Q: What does r²SCAN give for Mn2Co8Al5In (P2/m)?
A: The E_f is -0.32 eV/atom.

Task: estimate the r²SCAN+D3(BJ) result for Mg₃Pt₇ (C2/m, no. 12).
Answer: E_f -0.68 eV/atom